Computed values

Au2CuIn in P3m1, #156 was studied in PW91, where its density of states N(E) averaged over approximately EF ± 0.4 eV equals 0.307 states/eV per atom.

Within PBE+D3(BJ), NbMo3S8 in Pmm2 (-2.4% biaxial strain in the (010) plane) is found to have a density of states N(E) averaged over approximately EF ± 0.4 eV of 0.254 states/eV per atom, an E_strain of 18.36 meV/atom and a mean in-plane normal stress in the tension-positive convention of -7.046 GPa.